Calculated properties

PBE run on LiCd in P4/mmm (remark: doubtful: the cell and its end members may not have kept one structure) finished: alloy formation energy referenced to the Fm3̄m phases of lithium and cadmium = -263.6 meV/atom